DFT results

crystal; symmetry; system; method; result
NiSnSb; R-3m; In substituting for Sn, 25% In; PBEsol+DMFT; "largest lasting moment of a d shell in the paramagnet 0.053 μB; largest instantaneous moment of a d shell 0.964 μB"
BaPd6Si4; P-6m2; -; PBEsol+DMFT; "largest lasting moment of a d shell in the paramagnet 0.024 μB; largest instantaneous moment of a d shell 0.740 μB"
Tl2MnCl6; Fm-3m; -; PBEsol+DMFT; "largest lasting moment of a d shell in the paramagnet 3.156 μB; largest instantaneous moment of a d shell 3.370 μB"
Cr4ZnC2P; P-6m2; substitutional indium on the zinc site (In_{Zn}), 1/4 substitution; PBEsol+DMFT; "largest lasting moment of a d shell in the paramagnet 0.813 μB; largest instantaneous moment of a d shell 2.175 μB"
Ni5As2; Ibam; -; PBEsol+DMFT; "largest lasting moment of a d shell in the paramagnet 0.074 μB; largest instantaneous moment of a d shell 0.993 μB; mass enhancement of the quasiparticles 1.411"
TaMn2Ge; P4/mmm; substitutional gallium on the germanium site (Ga_{Ge}), dopant: Ga, 12.5%; PBEsol+DMFT; "largest lasting moment of a d shell in the paramagnet 0.589 μB; largest instantaneous moment of a d shell 1.935 μB"
2H-MoSe2; -; substitutional lanthanum on the molybdenum site (La_{Mo}), dopant: La, 25%; PBEsol+DMFT; "largest lasting moment of a d shell in the paramagnet 0.000 μB; largest instantaneous moment of a d shell 1.773 μB"
MnFe2Si; Fm-3m; substitutional arsenic on the iron site (As_{Fe}), 1/16 substitution; PBEsol+DMFT; "largest lasting moment of a d shell in the paramagnet 2.847 μB; largest instantaneous moment of a d shell 3.151 μB"